free-standing (101) slab of tetragonal (P42/nmc) HfO2 with 6 cation layers, indexed on a 3.6 × 3.6 × 5.2 Å cell, with 2 H2O taken up on each face, doped with 1 Al for Hf and 1 interstitial H per 45 Å² cell, dopants in the second cation layer at the face with the lower vacuum level before doping; LDA on r²SCAN+rVV10 geometries (remark: the same calculation in r2SCAN+rVV10 missed its lab check; the doped film is only metastable; the doped film is only metastable with the dopants in the middle); dopant site energy relative to the mid-film position (negative = more stable): -0.229 eV per Al
6-cation-layer unsupported (101) slab of anatase TiO2 (space group I41/amd), (2×1) surface supercell, unpassivated, 1 Al_Ti + 1 F_O per 39 Å², dopants in the subsurface (second) cation layer; r²SCAN on r²SCAN+rVV10 geometries (remark: the same calculation in r2SCAN+rVV10 missed its lab check); dopant site energy relative to the mid-film position (negative = more stable): -0.047 eV per Al
polar o-phase (Pca21) ZrO2 (010) film with 6 layers of metal ions and vacuum on both sides, polar along c, 2×1 lateral cell, bare faces, 1 Al for Zr with 1 H at interstitial sites per 54 Å², at the first subsurface cation layer; one-shot HSE06 on r²SCAN+rVV10 orbitals and geometries (remark: the same calculation in r2SCAN+rVV10 missed its lab check); dopant site energy relative to the mid-film position (negative = more stable): -0.829 eV per Al
a free-standing (110) film of 6 cation layers cut from rutile (P42/mnm) SnO2, 2×1 cell, bare, doped with 2 Al for Sn and 1 O vacancy per 43 Å² cell, dopants in the second cation layer; PBEsol on r²SCAN+rVV10 geometries (remark: the same calculation in r2SCAN+rVV10 missed its lab check); dopant site energy relative to the mid-film position (negative = more stable): 0.095 eV per Al